substitutional carbon (C_O) with additional hydrogen near the a-Al2O3/a-InGaZn4O7 heterointerface (a-Al2O3 side of interface 1, d = 0.3 Å) was studied in HISS (remark: one site in one model; includes a wider rearrangement of the stack; the same calculation in HSE06 missed its lab check), where its ε(+3/+1) − E_VBM, a-InGaZn4O7 equals 2.95 eV.
Within HISS, nitrogen on the oxygen site near the interface of a-HfO2 on a-InGaZn4O7 (0.7 Å from interface 2 in a-HfO2, coordinated by 3 Hf) (remark: one site in one model; the defect moves or rebonds away from this site; includes a wider rearrangement of the stack; not converged with the cell's size; its depth differs with its charge; the same calculation in HSE06 missed its lab check) is found to have an ε(+5/+4) − E_VBM, a-InGaZn4O7 of 2.20 eV.